Computed values

When an ordered monolayer of the sulfonic acid C12H26O3S (R-SO3H → RSO3* + ½ H2, R = dodecyl) on adsorbate-free Pt(111) surface is calculated with r2SCAN+rVV10 on rev-vdW-DF2 geometries (remark: this kind of calculation missed its lab check; at one density or more, includes a rearrangement of the surface), the molecular areal density of lowest energy per molecule (candidates 3.75, 4.28 and 5) is 4.28 molecules/nm².

We ran optB88-vdW on rev-vdW-DF2 geometries on an ordered monolayer of the sulfonic acid C10H5F17O3S (R-SO3H → RSO3* + ½ H2, R = 1H,1H,2H,2H-perfluorodecyl) on adsorbate-free Ag(111) surface (remark: this kind of calculation missed its lab check) and found that its molecular areal density of lowest energy per molecule (candidates 2.32, 2.78 and 3.47) is 3.47 molecules/nm².